Simulation summary

Calculations on HfCl4 adsorbed on a full inhibitor layer of butanoic acid (bound by nPrCOOH + NH2* → C4H7O2* + NH3; 4.3 per nm²) on a-Si₃N₄ with an areal density of 4.3 per nm² for NH₂ and 4.3 per nm² for NH (in-plane cell area 1.16 nm², pressure of the gas 10 Pa) with transition-state theory on ωB97M-V//r²SCAN+rVV10 (remark: not checked against measurements; one patch of a glass that a learned potential made; the slab has a lower form; with estimated vibrations) yield a log10 of the equilibrium fractional coverage of the molecular (non-dissociated) precursor state at 250 °C, ignoring its reactions of -1.1. Calculations on Mo(CO)6 adsorbed on a full inhibitor layer of (dimethylamino)dimethyl(octyl)silane (bound by SiMe2(nOct)(NMe2) + H* → SiC10H23* + C2H7N; 2.7 per nm²) on a-Al₂O₃ with a surface OH coverage of 7.2 per nm² (in-plane cell area 1.11 nm², pressure of the gas 10 Pa) with transition-state theory on r²SCAN+rVV10 (remark: not checked against measurements; one patch of a glass that a learned potential made; the slab has a lower form; with estimated vibrations) yield a log10 of the equilibrium fractional coverage of the molecular (non-dissociated) precursor state at 250 °C, ignoring its reactions of -6.4.